With r²SCAN, we obtain for a neutral vacancy on the oxygen sublattice (site 1 of 2) in Fe<sub>2</sub>TeO<sub>6</sub> in P4<sub>2</sub>/mnm (36-atom supercell) (remark: not the ground state) a N(E) within ~0.4 eV of E<sub>F</sub> of 0.216 states/eV per atom, a spin polarization near E<sub>F</sub> of 7.60 %, a net magnetic moment of the simulation cell (spin only) of 38.23 μB and a maximum atom-resolved spin moment of 3.903 μB.